According to RPBE//r2SCAN+rVV10, the reaction O-H* + SiH3(NiPr2) → O-SiH3* + HNiPr2 (first ligand exchange) on dried amorphous SiO2, with strained, exposed Si and 1.4 free OH per nm² (1.45 nm² cell) (remark: r2SCAN+rVV10 missed its lab check on barriers; a more strongly bound state lies off this path; may bind too strongly, as part of the slab is held; one patch of a glass that a learned potential made; the gas binds more strongly elsewhere, from where a barrier would be higher) has a barrier height ΔE‡ referenced to the adsorbed reactant state of 0.42 eV.
At the HSE06-D3(BJ)//r2SCAN+rVV10 level, the reaction O-H* + GeH4 → O-GeH3* + H2 (first ligand exchange) on α-Al2O3(0001) bearing 15.3 bridging OH per nm² (hydroxylated) (simulation box cross-sectional area: 1.37 nm2) (remark: r2SCAN+rVV10 missed its lab check on barriers) shows a barrier height ΔE‡ referenced to the adsorbed reactant state of 2.08 eV, a transition-state energy relative to the separated reactants of 1.72 eV, an E(TS) − E(adsorbed products) of 1.81 eV and an overall activation energy (maximum energy increase from any state to any later state, including desorption) of 2.08 eV.
At the PBE0-D3(BJ) on r2SCAN+rVV10 geometries level, the reaction Al-O + H2 → Al-H + H-O of one molecule with one Al-O bond in Zr2Al2O7 in the amorphous state (for the bond with the lowest-lying transition state identified) (remark: barely checked against measurements; a learned potential made the glass; probably about 0.2 eV too low, to judge by coupled cluster on molecules; the search is unsure in glasses with a metal) shows a reaction barrier measured from the molecule's most stable state beside the bond of 0.33 eV.
At the r2SCAN+rVV10 level, the etch step F2(g) → F (on a further Si and a further Ge) + F (on the site's own Ge), with the surface's Si-Ge parted (the first reaction of F2 near the Ge-Ge back bond of (*Ge)GeF3; once the site has reacted with 2 F2) on Si0.5Ge0.5(100)-(2×1) with its dimer atoms each bearing one F (periodic surface cell, 1.22 nm² in area) (remark: this method missed its lab check on barriers; a lower path may exist; another bond may react more easily; one random arrangement of the alloy; the saddle may be that of another motion) shows an intrinsic barrier from the adsorbed state of 0.02 eV, a transition-state energy relative to the separated reactants of -0.14 eV, a reverse activation energy of 6.01 eV and an effective barrier, defined as the largest rise from any state to a later state of 0.02 eV.
At the r2SCAN+rVV10 level, the reaction SnCl3* → SnCl2* + Cl* (decomposition of an adsorbed fragment; the group's Cl moves to a surface Si atom that is three or more bonds from its site, and its Sn atom bonds to a surface Si atom that is three or more bonds from its site) at neighbouring atoms of two dimers in one row (Si-SnCl3 and Si-Cl) on otherwise clean Si(001)-(2×1) (simulation box cross-sectional area: 2.36 nm2) (remark: this method missed its lab check on barriers; a state with two lone dangling bonds may have a lower, spin-polarized form; the surface rearranged as it relaxed) shows an energy barrier of 0.58 eV and a reverse activation energy of 0.68 eV.
According to rev-vdW-DF2//r2SCAN+rVV10, the reaction O-ZnEt* + H2O → O-Zn(OH)* + C2H6 (co-reactant's ligand exchange; following O-H* + ZnEt2 → O-ZnEt* + C2H6; the grafted Zn is bonded to one O and one OH of the surface) on hydroxylated monoclinic HfO2(-111) with 2.3 terminal and 2.3 bridging OH/nm² (slab model with a 1.31 nm² lateral cell) (remark: r2SCAN+rVV10 missed its lab check on barriers; a higher saddle may lie on the way) has a forward reaction barrier from the adsorbed state of 1.01 eV, a transition-state energy relative to the separated reactants of -0.18 eV and a reverse activation barrier measured from the adsorbed final state of 1.17 eV.
According to ωB97M-V//r2SCAN+rVV10, the reaction AsH2C(CH3)3(g) + CH3* → AsHC(CH3)3* + CH4(g) (exchange with a surface group; the molecule's H atom bonds to the surface group's C atom, and the rest of the molecule stays on the surface) at a surface Al atom on otherwise clean AlAs(110) surface (H* on an As next to the site, 1.36 nm² cell) (remark: not checked against measurements) has a forward reaction barrier from the adsorbed state of 1.37 eV, a transition-state energy relative to the separated reactants of 0.04 eV and a reverse activation barrier measured from the adsorbed final state of 1.07 eV.
At the rev-vdW-DF2//r2SCAN+rVV10 level, the reaction Si2Cl6(g) → SiCl3* + SiCl3* (dissociative adsorption) at the two atoms of one dimer (bare Ge and bare Ge) on Ge(001)-(2×1):H surface, apart from the reacting sites (slab model with a 2.56 nm² lateral cell) (remark: r2SCAN+rVV10 missed its lab check on barriers; a higher saddle may lie on the way; a lower path may exist; other bonds change too) shows an Ea from an intermediate of 1.80 eV, a transition-state energy relative to the separated reactants of 0.36 eV and a reverse activation energy of 2.36 eV.
According to r2SCAN+rVV10, the reaction N2H4 → NHNH2* + H* (dissociative adsorption) on bare Al(111) surface (slab model with a 1.10 nm² lateral cell) (remark: this method missed its lab check on barriers) has a forward reaction barrier from the adsorbed state of 1.01 eV, a transition-state energy relative to the separated reactants of 0.08 eV and a reverse activation energy of 1.33 eV.
According to r2SCAN+rVV10, the reaction Cl* + H* → HCl(g) (recombinative desorption) at two bonded surface atoms (In-Cl and As-H) on otherwise clean InAs(110) (1.57 nm² cell) (remark: this method missed its lab check on barriers) has a reaction barrier of 1.21 eV and a reverse activation barrier measured from the adsorbed final state of 0.33 eV.
According to HSE06-D3(BJ)//r2SCAN+rVV10, the ligand transfer F* + TiCl4 → Cl* + TiFCl3, which hands Cl to a top Sn atom (originally bonded to 5 O and 1 F) on rutile-structured SnO2(110) after surface fluorination to 9.3 F/nm² (periodic surface cell, 1.29 nm² in area) (remark: r2SCAN+rVV10 missed its lab check on barriers; a higher saddle may lie on the way; sensitive to the slab's thickness) has an intrinsic barrier from the adsorbed state of 0.42 eV, a transition-state energy relative to the separated reactants of -0.14 eV and a reverse reaction barrier with the products still adsorbed of 0.93 eV.
At the PBE0-D3(BJ) on r2SCAN+rVV10 geometries level, the reaction W-O + HBr → W-Br + H-O of one molecule with one W-O bond in amorphous WO3 (at the bond with the lowest transition state found) (remark: barely checked against measurements; a learned potential made the glass; its cells are open ones, with large voids; probably about 0.2 eV too low, to judge by coupled cluster on molecules; the search is unsure in glasses with a metal; the molecule may have easier ways to react; the attacked bond doesn't fully break) shows a reaction barrier measured from the molecule's most stable state beside the bond of 0.39 eV.
According to rev-vdW-DF2//r2SCAN+rVV10, the etch step *Ga + *AsH2 + HBr(g) → *Ga-Br + AsH3(g) (HBr turning AsH2 into AsH3, with its Br going to Ga; once the site has reacted with 2 HBr) on clean In0.5Ga0.5As(110) (simulation box with 1.46 nm² in-plane area) (remark: not checked against measurements; a lower path may exist; the alloy is an ordered stand-in) has an activation energy relative to the start of the reaction path of 0.61 eV, a transition-state energy relative to the separated reactants of -0.13 eV and an E(TS) − E(adsorbed products) of 0.06 eV.
At the HSE06-D3(BJ)//r2SCAN+rVV10 level, the etch step (*N)(*O)2Si(NH2) + HCl(g) → (*N)(*O)2SiCl + NH3(g) (HCl replacing NH2) on NH2/OH/NH-terminated a-Si2N2O (1.7, 3.4 and 3.4 groups/nm², respectively) (1.18 nm² slab cell, reaction at the Si with starting bonds of 1.63 and 1.64 Å to O and 1.71 and 1.72 Å to N, of which the 1.71 Å one is cleaved) (remark: r2SCAN+rVV10 missed its lab check on barriers; a higher saddle may lie on the way; a proton is already shared or passed in the adsorbed state; its edge-sharing tetrahedra may be unusually reactive; one patch of a glass that a learned potential made; one site of one small amorphous model; the saddle covers only a later part of the step; the surface is metastable, as it has a lower form) shows a ΔE‡ relative to the adsorbed reactants of 0.70 eV.
At the r2SCAN+rVV10 level, the ligand transfer F* + Al(NMe2)3 → NMe2* + AlF(NMe2)2, which hands NMe2 to a top La atom (originally bonded to 9 F) on LaF3(0001) (1.33 nm² cell) (remark: this method missed its lab check on barriers; a lower path may exist; no saddle was found; the barrier may be largely the molecule's release from another site) shows an intrinsic barrier from the adsorbed state of 2.83 eV and an overall energy barrier, desorption included (largest energy rise from any state to any later state) of 2.83 eV.
At the rev-vdW-DF2//r2SCAN+rVV10 level, the reaction H2S(g) → SH* + H* (dissociative adsorption; SH goes to the Ga atom and H to the As atom) at two bonded surface atoms (bare Ga and bare As) on clean GaAs (110) (slab model with a 1.35 nm² lateral cell) (remark: r2SCAN+rVV10 missed its lab check on barriers) shows a forward reaction barrier from the adsorbed state of 0.98 eV, a transition-state energy relative to the separated reactants of 0.24 eV and a reverse activation energy of 1.01 eV.
According to HSE06-D3(BJ)//r2SCAN+rVV10 with a CCSD(T) cluster correction, the etch step (*N)3Si(OH) + H2O(g) + H2O(g) → (*N)2Si(OH)2 + *NH + H2O(g) (H2O breaking the Si-N back bond, with a second H2O as the proton's relay) on β-Si3N4(10-10) with 4.5 NH2 and 4.5 NH per nm² (1.32 nm² cell) (remark: r2SCAN+rVV10 missed its lab check on barriers) has a ΔE‡ relative to the adsorbed reactants of 2.94 eV, a transition-state energy relative to the separated reactants of 1.75 eV and an E(TS) − E(adsorbed products) of 1.68 eV.
According to RPBE//r2SCAN+rVV10, the ligand transfer F* + Hacac → acac* + HF, which hands acac to a top Sc atom (originally bonded to 6 F) on sixfold-coordinated site on ScF3(100) (periodic surface cell, 1.62 nm² in area) (remark: r2SCAN+rVV10 missed its lab check on barriers; a higher saddle may lie on the way; a lower path may exist; the barrier may be largely the molecule's release from another site; the saddle covers only part of the step) has an intrinsic barrier from the adsorbed state of 1.18 eV, a transition-state energy relative to the separated reactants of 0.45 eV and a reverse reaction barrier with the products still adsorbed of 0.39 eV.
At the ωB97M-V//r2SCAN+rVV10 level, the reaction O-H* + O-Ti(OMe)3* → (O)2Ti(OMe)2* + MeOH (later ligand exchange; following O-H* + Ti(OMe)4 → O-Ti(OMe)3* + MeOH; the grafted Ti is bonded to one O and one OH of the surface) on hydroxylated anatase TiO2(001) with 4.7 terminal OH/nm² (slab model with a 1.28 nm² lateral cell) (remark: r2SCAN+rVV10 missed its lab check on barriers; may be largely strain) shows a reaction barrier of 0.81 eV and a reverse activation barrier measured from the adsorbed final state of 0.06 eV.
According to ωB97M-V//r2SCAN+rVV10, the ligand transfer F* + BCl3 → Cl* + BFCl2, which hands Cl to the added Al atom (originally bonded to 5 F; already with 1 Cl in place of as many F) on defective α-AlF3(01-12) surface with one AlF3 added as an ad-unit (periodic surface cell, 1.92 nm² in area) (remark: r2SCAN+rVV10 missed its lab check on barriers; a higher saddle may lie on the way; the barrier may be largely the molecule's release from another site; the saddle may be that of another motion) has an intrinsic barrier from the adsorbed state of 1.33 eV, a transition-state energy relative to the separated reactants of 0.22 eV, a reverse reaction barrier with the products still adsorbed of 0.97 eV and an overall energy barrier, desorption included (largest energy rise from any state to any later state) of 1.33 eV.
At the RPBE//r2SCAN+rVV10 level, the reaction N-H* + AlCl3 → N-AlCl2* + HCl (first ligand exchange) on NH-terminated TiN(111) with NH at every N site of the next layer (slab model with a 0.93 nm² lateral cell) (remark: r2SCAN+rVV10 missed its lab check on barriers) shows a forward reaction barrier from the adsorbed state of 0.98 eV, a transition-state energy relative to the separated reactants of 0.19 eV, a reverse activation barrier measured from the adsorbed final state of 0.42 eV and an overall activation energy, largest rise from any state to a later one, with desorption included of 0.98 eV.
At the rev-vdW-DF2//r2SCAN+rVV10 level, the reaction H* + H* → H2(g) (recombinative desorption) at facing atoms of two dimer rows (Ge-H and Sn-H) on otherwise clean Ge(001)-2×1 (2.56 nm² cell) (remark: r2SCAN+rVV10 missed its lab check on barriers) shows a reaction barrier of 1.20 eV and a reverse activation barrier measured from the adsorbed final state of 1.03 eV.
According to rev-vdW-DF2//r2SCAN+rVV10, the etch step *Ga + *OH + HF(g) + HF(g) → *Ga-F + HF(g) + H2O(g) (HF turning OH into H2O, with a second HF as the proton's relay) on GaN(0001) with three OH and one H2O per four top-layer Ga atoms, one on each (periodic surface cell, 1.05 nm² in area) (remark: not checked against measurements; a higher saddle may lie on the way; the polar slab has an unscreened field; the saddle covers only a later part of the step; the saddle may be that of another motion; the surface is metastable, as it has a lower form) has an Ea from an intermediate of 0.46 eV, a transition-state energy relative to the separated reactants of -1.02 eV and an overall energy barrier, desorption included (largest energy rise from any state to any later state) of 1.22 eV.
At the HSE06-D3(BJ)//r2SCAN+rVV10 with a CCSD(T) cluster correction level, the reaction SiH4(g) + H* → SiH3* + H2(g) (exchange with a surface group; the molecule's Si atom gives one of its own H atoms to the leaving group, and takes the surface's) at a surface Si atom on SiC (4H polytype, (11-20) face, H-covered) (simulation box cross-sectional area: 1.07 nm2) (remark: not checked against measurements; the saddle covers only part of the step) shows a barrier height ΔE‡ referenced to the adsorbed reactant state of 2.59 eV, a transition-state energy relative to the separated reactants of 2.34 eV, an E(TS) − E(adsorbed products) of 2.19 eV and an overall activation energy (maximum energy increase from any state to any later state, including desorption) of 2.59 eV.